Calculated properties

At the PET-OMAD-S (machine-learned potential) level, trigonal Au5Hg (space group P3m1, #156) shows a B_0 of 141 GPa.
According to MACE-MPA-0 (machine-learned potential), Cd2STe (space group R3m) has a B_0 of 40 GPa.